crystal; symmetry; case; functional; remark; magnetic moment (per 1-atom cell, at 17.5% shear strain) [μB]; magnetic moment (per 1-atom cell, at 21% shear strain) [μB]; magnetic moment (per 1-atom cell, at 24.5% shear strain) [μB]; magnetic moment (per 1-atom cell, at 28% shear strain) [μB]; magnetic moment (per 1-atom cell, at 31.5% shear strain) [μB]
cobalt (Co); Fm-3m; shear plane (111), shear direction [-1-12], remaining stresses zero; DFT-PBEsol; past the first instability in PBEsol; 1.63; 1.65; 1.68; 1.71; 1.72